Task: estimate the HSE06 hybrid DFT result for a triclinic scandium thiophosphate(0 1 1) slab [P-1, no. 2] (S termination above S, P and Sc, from the bulk band edges).
Answer: ionisation energy 7.2 eV

Task: estimate the HSE06 hybrid DFT result for La on Hf's site next to W on Hf's site in monoclinic HfO2 [P21/c] (remark: some electrons of La_Hf–W_Hf(-4) may be the host's own).
Answer: metastable trap level Et − Ev (3−/4−) 5.35 eV and metastable trap depth Ec − Et (3−/4−) 0.33 eV

Q: What does r2SCAN+U give for a monoclinic Fe2Rb8O7(1 1 0) slab [P21/c, no. 14] (Rb termination above Rb, from the bulk band edges)?
A: The ionisation energy is 2.2 eV.

Q: What does HSE06 hybrid DFT give for an orthorhombic AlMgON(1 1 0) slab [Pca21, no. 29] (O termination above Mg, from the bulk band edges)?
A: The ionisation energy is 5.3 eV.

Task: estimate the r2SCAN with HSE06 band edges result for P on Si's site in Ag2SiSe3 [P21/c] (in the growth that favours it most) (remark: further charges may be stable).
Answer: E_f(q = +1, EF = E_VBM) -0.09 eV and E_f(q = -1, EF = E_VBM) 1.70 eV

Q: What does r2SCAN meta-GGA give for a monoclinic NiNb2P(1 0 0) slab [P21/m, no. 11] (NiP termination above 2 Nb)?
A: The surface energy γ is 2.3 J m-2.

Q: What does r2SCAN+rVV10 give for a triclinic C2H6K3O8P(1 -1 0) slab [P-1, no. 2] (H (out of HO) termination above half a layer of H2O2, O (out of HO), H (out of HO), K, half a layer of H2O2, KH, O (out of HO) and O)?
A: The displacement of surface hydrogen atoms away from the middle of the slab is 0.05 Å.

Task: estimate the r2SCAN with HSE06 band edges result for substitutional iodine in cubic diamond (carbon).
Answer: trap level Et − Ev (3+/2+) 0.80 eV, trap depth Ec − Et (3+/2+) 4.51 eV, trap level Et − Ev (2+/+) 2.01 eV, trap depth Ec − Et (2+/+) 3.30 eV, trap level Et − Ev (+/0) 3.62 eV and trap depth Ec − Et (+/0) 1.68 eV